Computed values

amorphous SiO2 with 4.1 OH per 100 Å² of surface, reaction CHO2* + H2 → HCOOH + H* at a full inhibitor layer of HCOOH (bound by HCOOH + OH* → CHO2* + H2O; 4.1 per nm²), A = 1.45 nm², P = 10 Pa by transition-state theory on optB88-vdW//r2SCAN+rVV10 (remark: r2SCAN+rVV10 missed its lab check on layers' densities and losses; one patch of a glass that a learned potential made; the slab has a lower form) → Arrhenius activation energy at 250 °C, relative to the adsorbed state 1.27 eV, log10 of the rate constant from the adsorbed state in s⁻¹ at 250 °C -2.8, log k_b (base 10, backward reaction, s⁻¹) at 250 °C 5.1, Arrhenius desorption energy E_des of the gaseous product, T = 250 °C 0.46 eV, base-10 logarithm of the product desorption rate constant in s⁻¹ at 250 °C 11.2, log10 of the reactive sticking coefficient at 250 °C -15.2
clean Ge(100)-p(2×2) with buckled dimers, reaction AsH3 → AsH2* + H*, A = 1.28 nm², P = 10 Pa by transition-state theory on optB88-vdW//r2SCAN+rVV10 (remark: r2SCAN+rVV10 missed its lab check on sticking probabilities; a lower path may exist) → Arrhenius activation energy at 250 °C, relative to the adsorbed state 0.38 eV, log10 of the rate constant from the adsorbed state in s⁻¹ at 250 °C 8.7, log k_b (base 10, backward reaction, s⁻¹) at 250 °C 2.7, log10(forward TOF / s⁻¹) at 250 °C, without the back reaction 3.0
amorphous HfO2 with 6.7 OH per 100 Å² of surface, reaction O-H* + Ru(tmm)(CO)3 → O-Ru(CO)3(tmm·H)* (Ru(tmm)(CO)3 = tricarbonyl(trimethylenemethane)ruthenium), A = 1.19 nm², P = 10 Pa by transition-state theory on optB88-vdW//r2SCAN+rVV10 (remark: r2SCAN+rVV10 missed its lab check on sticking probabilities; one patch of a glass that a learned potential made) → Arrhenius activation energy at 250 °C, relative to the adsorbed state 1.17 eV, log10 of the rate constant from the adsorbed state in s⁻¹ at 250 °C 0.1, log k_b (base 10, backward reaction, s⁻¹) at 250 °C 4.0, log10(forward TOF / s⁻¹) at 250 °C, without the back reaction -4.6
amorphous Ta2O5 with 4.7 OH per 100 Å² of surface, reaction O-H* + Ru(EtCp)2 → O-Ru(EtCp)* + EtCpH (Ru(EtCp)2 = bis(ethylcyclopentadienyl)ruthenium), A = 1.27 nm², P = 10 Pa by transition-state theory on r2SCAN+rVV10 (remark: this method missed its lab check on sticking probabilities; one patch of a glass that a learned potential made; the slab has a lower form) → Arrhenius activation energy at 250 °C, relative to the adsorbed state 1.51 eV, log10(ν / s⁻¹) of the reaction out of the adsorbed state at 250 °C 11.5, log10 of the rate constant from the adsorbed state in s⁻¹ at 250 °C -3.0, log k_b (base 10, backward reaction, s⁻¹) at 250 °C 10.9, log10 of the reactive sticking coefficient at 250 °C -8.6
Cu(111) (clean surface), reaction [C5H4N]* + Hf(MeCp)2Me(OMe) → Me* + [C5H4N]Hf(MeCp)2(OMe)* (Hf(MeCp)2Me(OMe) = methoxo(methyl)bis(methylcyclopentadienyl)hafnium) at a full inhibitor layer of pyridine (bound by pyridine → C5H4N* + ½ H2; 4.7 per nm²), less one molecule per cell,, A = 1.48 nm², P = 10 Pa by transition-state theory on optB88-vdW//r2SCAN+rVV10 (remark: not checked against measurements; from a constrained structure, not a true saddle; with estimated vibrations) → Arrhenius activation energy at 250 °C, relative to the adsorbed state 2.58 eV, log10 of the rate constant from the adsorbed state in s⁻¹ at 250 °C -12.1, log10 of the reactive sticking coefficient at 250 °C -20.1
amorphous Si3N4, surface groups: 4.3 NH2/nm² + 4.3 NH/nm², reaction N-H* + Ru(tmm)(CO)3 → N-Ru(CO)3(tmm·H)* (Ru(tmm)(CO)3 = tricarbonyl(trimethylenemethane)ruthenium) at a full inhibitor layer of hexafluoroacetylacetone (enol) (bound by Hhfac + NH2* → C5HO2F6* + NH3; 1.7 per nm²), less one molecule per cell,, A = 1.16 nm², P = 10 Pa by transition-state theory on r2SCAN+rVV10 (remark: not checked against measurements; its edge-sharing tetrahedra may be unusually reactive; one patch of a glass that a learned potential made; the slab has a lower form; with estimated vibrations) → Arrhenius activation energy at 250 °C, relative to the adsorbed state 1.13 eV, log10(ν / s⁻¹) of the reaction out of the adsorbed state at 250 °C 13.0, log10 of the rate constant from the adsorbed state in s⁻¹ at 250 °C 2.1, log k_b (base 10, backward reaction, s⁻¹) at 250 °C 4.9, log10(forward TOF / s⁻¹) at 250 °C, without the back reaction -4.9
bare W(110), reaction Mo(PhEt)2 → C16H19Mo* + H* (by C-H scission; Mo(PhEt)2 = bis(ethylbenzene)molybdenum) at a full inhibitor layer of butanethiol (bound by BuSH → C4H9* + S* + ½ H2; 2.7 per nm²), 1.48 nm² cell, gas at 10 Pa by transition-state theory on optB88-vdW//r2SCAN+rVV10 (remark: not checked against measurements; an unconfirmed saddle; the inhibitors move aside, over an unknown barrier; with estimated vibrations) → Arrhenius activation energy at 250 °C, relative to the adsorbed state 0.98 eV, log10 of the rate constant from the adsorbed state in s⁻¹ at 250 °C 2.2, log k_b (base 10, backward reaction, s⁻¹) at 250 °C 5.2
TiN (100), bare, reaction Ru(PhEt)(Et-chd) → Ru(PhEt)* + Et-chd* (Ru(PhEt)(Et-chd) = (1-ethyl-1,4-cyclohexadiene)(ethylbenzene)ruthenium), A = 1.16 nm², P = 10 Pa by transition-state theory on rev-vdW-DF2//r2SCAN+rVV10 (remark: this method missed its lab check on sticking probabilities; a lower path may exist; a lower, reacted state exists; crowded by its periodic images; other bonds change too; the saddle may be that of another motion) → Arrhenius activation energy at 250 °C, relative to the adsorbed state 1.39 eV, log10 of the rate constant from the adsorbed state in s⁻¹ at 250 °C -0.4, log k_b (base 10, backward reaction, s⁻¹) at 250 °C -9.4, log10 of the reactive sticking coefficient at 250 °C -9.6
hydroxylated monoclinic ZrO2 (-111) surface with a bridging OH density of 4.5 nm⁻², reaction O-H* + Ru(EtCp)2 → O-Ru(EtCp)* + EtCpH (Ru(EtCp)2 = bis(ethylcyclopentadienyl)ruthenium) at a full inhibitor layer of aniline (bound by aniline + OH* → C6H6N* + H2O; 2.3 per nm²), less one molecule per cell,, A = 1.33 nm², P = 10 Pa by transition-state theory on optB88-vdW//r2SCAN+rVV10 (remark: not checked against measurements; an unconfirmed saddle; with estimated vibrations) → Arrhenius activation energy at 250 °C, relative to the adsorbed state 2.22 eV, log10 of the rate constant from the adsorbed state in s⁻¹ at 250 °C -8.9, log k_b (base 10, backward reaction, s⁻¹) at 250 °C 8.0, log10 of the reactive sticking coefficient at 250 °C -14.2
amorphous Al2O3 with 7.2 OH per 100 Å² of surface, reaction [CHO2]* + Mo(CO)6 → [CHO2]Mo(CO)5* + CO at a full inhibitor layer of HCOOH (bound by HCOOH + OH* → CHO2* + H2O; 4.5 per nm²), less one molecule per cell,, A = 1.11 nm², P = 10 Pa by transition-state theory on ωB97M-V//r2SCAN+rVV10 (remark: not checked against measurements; an unconfirmed saddle; one patch of a glass that a learned potential made; the slab has a lower form; with estimated vibrations) → Arrhenius activation energy at 250 °C, relative to the adsorbed state 1.37 eV, log10 of the rate constant from the adsorbed state in s⁻¹ at 250 °C -0.9, log k_b (base 10, backward reaction, s⁻¹) at 250 °C 6.4, log10 of the reactive sticking coefficient at 250 °C -11.2
amorphous WO3 with 4.1 OH per nm² (a model of tungsten's native oxide), reaction MoCl5 → MoCl4* + Cl* at a full inhibitor layer of (dimethylamino)trimethylsilane (bound by SiMe3(NMe2) + H* → SiC3H9* + C2H7N; 2.7 per nm²), 1.46 nm² cell, gas at 10 Pa by transition-state theory on optB88-vdW//r2SCAN+rVV10 (remark: not checked against measurements; a higher saddle may lie on the way; an unconfirmed saddle; one patch of a glass that a learned potential made; with estimated vibrations) → Arrhenius activation energy at 400 °C, relative to the adsorbed state 1.12 eV, log10 of the rate constant from the adsorbed state in s⁻¹ at 400 °C 2.7, log10(forward TOF / s⁻¹) at 400 °C, without the back reaction -6.0
amorphous RuO2 film on Ru(0001) bearing 3.8 OH/nm² (model of the native oxide on Ru), reaction O-H* + Ru(tmm)(CO)3 → O-Ru(CO)3(tmm·H)* (Ru(tmm)(CO)3 = tricarbonyl(trimethylenemethane)ruthenium) at a full inhibitor layer of bis(dimethylamino)dimethylsilane (bound by SiMe2(NMe2)2 + H* → SiC4H12N* + C2H7N; 1.9 per nm²), A = 1.57 nm², P = 10 Pa by transition-state theory on r2SCAN+rVV10 (remark: not checked against measurements; from a constrained structure, not a true saddle; one patch of a glass that a learned potential made; the true top may be higher; with estimated vibrations) → Arrhenius activation energy at 250 °C, relative to the adsorbed state 1.48 eV, log10(ν / s⁻¹) of the reaction out of the adsorbed state at 250 °C 12.4, log10 of the rate constant from the adsorbed state in s⁻¹ at 250 °C -1.8, log10(forward TOF / s⁻¹) at 250 °C, without the back reaction -9.9
ruthenium (0001) with 100% of its fcc hollows filled by adsorbed H, reaction HfCp(NMe2)3 → C11H22HfN3* + H* (by C-H scission; HfCp(NMe2)3 = (cyclopentadienyl)tris(dimethylamido)hafnium), A = 1.01 nm², P = 10 Pa by transition-state theory on r2SCAN+rVV10 (remark: this method missed its lab check on sticking probabilities; a lower, reacted state exists; another reaction may be faster) → Arrhenius activation energy at 250 °C, relative to the adsorbed state 1.15 eV, log10(ν / s⁻¹) of the reaction out of the adsorbed state at 250 °C 13.3, log10 of the rate constant from the adsorbed state in s⁻¹ at 250 °C 2.2, log k_b (base 10, backward reaction, s⁻¹) at 250 °C 10.4, log10 of the reactive sticking coefficient at 250 °C -7.7
Pt(111) (clean surface), reaction pyridine → C5H4N* + H* (by C-H scission), A = 1.07 nm², P = 10 Pa by transition-state theory on rev-vdW-DF2//r2SCAN+rVV10 (remark: this method missed its lab check on sticking probabilities; its electronic state is in doubt) → Arrhenius activation energy at 250 °C, relative to the adsorbed state 0.76 eV, log10 of the rate constant from the adsorbed state in s⁻¹ at 250 °C 7.1, log k_b (base 10, backward reaction, s⁻¹) at 250 °C 4.6, log10 of the reactive sticking coefficient at 250 °C 0.0
bare Mo(110), reaction Hf(NMe2)4 → C8H23HfN4* + H* (by C-H scission; Hf(NMe2)4 = tetrakis(dimethylamido)hafnium) at a full inhibitor layer of 3-hexyne (bound by hexyne → C6H9* + ½ H2; 3.3 per nm²), 1.54 nm² cell, gas at 10 Pa by transition-state theory on r2SCAN+rVV10 (remark: not checked against measurements; with estimated vibrations) → Arrhenius activation energy at 250 °C, relative to the adsorbed state 2.06 eV, log10(ν / s⁻¹) of the reaction out of the adsorbed state at 250 °C 9.1, log10 of the rate constant from the adsorbed state in s⁻¹ at 250 °C -10.7, log10 of the reactive sticking coefficient at 250 °C -23.5
Si(100) (2×1) reconstructed surface with every dimer atom capped by one H, reaction Ru(tmm)(CO)3 → Ru(tmm)(CO)2* + CO (Ru(tmm)(CO)3 = tricarbonyl(trimethylenemethane)ruthenium) at a full inhibitor layer of butylphosphonic acid (bound by BuPO3H2 + H* → PC4H10O3* + H2; 5.1 per nm²), A = 1.18 nm², P = 10 Pa by transition-state theory on HSE06-D3(BJ)//r2SCAN+rVV10 (remark: not checked against measurements; a surface atom is drawn up, over an unknown barrier; from a constrained structure, not a true saddle; its electronic state is in doubt; other bonds change too; with estimated vibrations) → Arrhenius activation energy at 250 °C, relative to the adsorbed state 6.09 eV, log10 of the rate constant from the adsorbed state in s⁻¹ at 250 °C -44.3, log10 of the reactive sticking coefficient at 250 °C -57.8
amorphous Si2N2O with 1.7 NH2, 3.4 OH and 3.4 NH per nm², reaction PH2(tBu) → C4H10P* + H* (by P-H scission, with the H going to the surface's N or O, opening one of the surface's Si-N bonds; PH2(tBu) = (tert-butyl)phosphine), 1.18 nm² cell, gas at 10 Pa by transition-state theory on r2SCAN+rVV10 (remark: this method missed its lab check on sticking probabilities; its edge-sharing tetrahedra may be unusually reactive; one patch of a glass that a learned potential made; the slab has a lower form) → Arrhenius activation energy at 250 °C, relative to the adsorbed state 1.72 eV, log10(ν / s⁻¹) of the reaction out of the adsorbed state at 250 °C 11.5, log10 of the rate constant from the adsorbed state in s⁻¹ at 250 °C -5.2, log k_b (base 10, backward reaction, s⁻¹) at 250 °C -2.7, log10(forward TOF / s⁻¹) at 250 °C, without the back reaction -12.8
NiAl (110), bare, reaction Hf(NMe2)4 → C8H23HfN4* + H* (by C-H scission; Hf(NMe2)4 = tetrakis(dimethylamido)hafnium), A = 0.92 nm², P = 10 Pa by transition-state theory on rev-vdW-DF2//r2SCAN+rVV10 (remark: this method missed its lab check on sticking probabilities; crowded by its periodic images; with estimated vibrations) → Arrhenius activation energy at 250 °C, relative to the adsorbed state 0.86 eV, log10 of the rate constant from the adsorbed state in s⁻¹ at 250 °C 4.8, log k_b (base 10, backward reaction, s⁻¹) at 250 °C 7.7, log10 of the reactive sticking coefficient at 250 °C -0.1
amorphous MoO3 with 4.1 × 10¹⁴ OH/cm² (model of Mo native oxide), reaction O-H* + Hf(NMe2)4 → O-Hf(NMe2)3* + HNMe2 (Hf(NMe2)4 = tetrakis(dimethylamido)hafnium) at a full inhibitor layer of aniline (bound by aniline + OH* → C6H6N* + H2O; 2.7 per nm²), less one molecule per cell,, A = 1.46 nm², P = 10 Pa by transition-state theory on HSE06-D3(BJ)//r2SCAN+rVV10 (remark: not checked against measurements; from a constrained structure, not a true saddle; one patch of a glass that a learned potential made; the true top may be higher; with estimated vibrations) → Arrhenius activation energy at 250 °C, relative to the adsorbed state 0.73 eV, log10 of the rate constant from the adsorbed state in s⁻¹ at 250 °C 6.1, log k_b (base 10, backward reaction, s⁻¹) at 250 °C -3.0, log10 of the reactive sticking coefficient at 250 °C 0.0